Calculations on BaNi3Al2 (space group P6/mmm) with DFT-r2SCAN yield a L* (CIELAB colour) of 76, a CIE a* of 6, a b* of 12 and a CIELAB chroma of 14.

Calculations on Y3Co2Ga4 (space group No. 12) with DFT-r2SCAN yield a minimum cobalt–gallium bond distance d_min of 2.39 Å, a minimum yttrium–cobalt bond distance d_min of 2.97 Å and a minimum yttrium–gallium bond distance d_min of 3.00 Å.

With DFT-r2SCAN, we obtain for Ba2Pd2In (space group No. 65) a V/N of 29.5 Å³ per atom.

With r2SCAN + spin-orbit coupling, we obtain for Na2HgCdBr6 (space group R3) a r2SCAN band gap with spin-orbit coupling of 1.84 eV.

With DFT-r2SCAN, we obtain for Fe3C (space group No. 182) an average interband ε₂ between 800 and 2500 nm of 37.

With DFT-r2SCAN, we obtain for Mg3Zn3As4 (space group No. 8) an electron effective mass for density of states calculations of 0.20 mₑ, an effective density of states in the conduction band at 300 K of 2.3e+18 cm^-3, an energy offset of the second conduction band from the first of 0.53 eV, a hole eff. mass of 0.48 mₑ, a mh* (DOS) of 0.84 mₑ and a 300 K effective density of valence-band states NV of 1.9e+19 cm^-3.

With DFT-r2SCAN, we obtain for Ta2VPt (space group No. 40) a bulk modulus of 227 GPa.

Calculations on La6ScSe8 (space group No. 225) with r2SCAN+rVV10 yield a Vzz(La) of 3.08 ×10²¹ V/m², a (Vxx − Vyy)/Vzz at the La site of 0.47, an abs(CQ) for La of 15.4 MHz, a highest La NQR frequency of 3.21 MHz and a Vzz(Sc) of 0.00 ×10²¹ V/m².